Computed values

* Y2ScInN4 [P4/mmm, tetragonal]: LDA elastic stiffness constant C44 129.2 GPa, polycrystalline Poisson's ratio ν (Hill average) 0.221, longitudinal wave speed cL in a polycrystal 7.650 km s⁻¹, speed of sound (shear waves, polycrystal) 4.576 km s⁻¹, ΘD (elastic) 641.0 K
* TiRh2Sn [I4/mmm, tetragonal]: PET-MAD-S 1.6 (machine-learned potential) elastic stiffness constant C44 64.63 GPa, polycrystalline Poisson's ratio ν (Hill average) 0.328, longitudinal wave speed cL in a polycrystal 5.161 km s⁻¹, speed of sound (shear waves, polycrystal) 2.614 km s⁻¹, ΘD (elastic) 349.3 K
* IrAgSn4 [P4/mmm]: PET-OMat-S (machine-learned potential) elastic stiffness constant C44 13.61 GPa, polycrystalline Poisson's ratio ν (Hill average) 0.392, longitudinal wave speed cL in a polycrystal 3.044 km s⁻¹, speed of sound (shear waves, polycrystal) 1.281 km s⁻¹, ΘD (elastic) 149.3 K
* Al4P3As [P-4m2, tetragonal]: GFN1-xTB (tight binding) elastic stiffness constant C44 46.31 GPa, polycrystalline Poisson's ratio ν (Hill average) 0.282, empirical Vickers hardness estimate 5.356 GPa, longitudinal wave speed cL in a polycrystal 6.618 km s⁻¹, speed of sound (shear waves, polycrystal) 3.647 km s⁻¹, ΘD (elastic) 435.4 K
* CsK2BiF6 [R3, rhombohedral]: GGA-PBEsol elastic stiffness constant C44 11.79 GPa, Γ-point frequency of the computational cell's topmost phonon branch 425.8 cm^-1, polycrystalline Poisson's ratio ν (Hill average) 0.324, longitudinal wave speed cL in a polycrystal 3.053 km s⁻¹, speed of sound (shear waves, polycrystal) 1.558 km s⁻¹, ΘD (elastic) 187.7 K
* Ba2Al2Se5 [P-3m1, trigonal]: SevenNet-l3i5+D3(BJ) (machine-learned potential) elastic stiffness constant C44 28.89 GPa, polycrystalline Poisson's ratio ν (Hill average) 0.406
* Zr2PdAl3 [R-3m, rhombohedral]: PET-OMat-S (machine-learned potential) elastic stiffness constant C44 73.06 GPa, polycrystalline Poisson's ratio ν (Hill average) 0.244, longitudinal wave speed cL in a polycrystal 6.117 km s⁻¹, speed of sound (shear waves, polycrystal) 3.560 km s⁻¹, ΘD (elastic) 452.9 K
* Cu2InO4 [I41/a, tetragonal]: GGA-PBEsol (remark: doubtful) elastic stiffness constant C44 45.35 GPa, polycrystalline Poisson's ratio ν (Hill average) 0.352, longitudinal wave speed cL in a polycrystal 5.892 km s⁻¹, speed of sound (shear waves, polycrystal) 2.819 km s⁻¹, ΘD (elastic) 434.3 K
* MgCdZn3S5 [R3m, rhombohedral]: MACE-MPA-0+D3(BJ) (machine-learned potential) elastic stiffness constant C44 15.96 GPa, polycrystalline Poisson's ratio ν (Hill average) 0.358, longitudinal wave speed cL in a polycrystal 5.026 km s⁻¹, speed of sound (shear waves, polycrystal) 2.361 km s⁻¹, ΘD (elastic) 286.1 K
* Ga5P4As [I-4m2, tetragonal]: GFN1-xTB (tight binding) elastic stiffness constant C44 46.65 GPa, polycrystalline Poisson's ratio ν (Hill average) 0.266, empirical Vickers hardness estimate 5.581 GPa, longitudinal wave speed cL in a polycrystal 5.388 km s⁻¹, speed of sound (shear waves, polycrystal) 3.043 km s⁻¹, ΘD (elastic) 355.5 K
* Y2InCu3 [P4mm, tetragonal]: PET-OMat-S (machine-learned potential) elastic stiffness constant C44 33.32 GPa, polycrystalline Poisson's ratio ν (Hill average) 0.308, longitudinal wave speed cL in a polycrystal 4.029 km s⁻¹, speed of sound (shear waves, polycrystal) 2.122 km s⁻¹, ΘD (elastic) 261.8 K
* InAl2NAs2 [I-4m2, tetragonal]: SevenNet-0 (machine-learned potential) elastic stiffness constant C44 7.49 GPa, polycrystalline Poisson's ratio ν (Hill average) 0.420, empirical Vickers hardness estimate 2.107 GPa, longitudinal wave speed cL in a polycrystal 4.612 km s⁻¹, speed of sound (shear waves, polycrystal) 1.715 km s⁻¹, ΘD (elastic) 215.7 K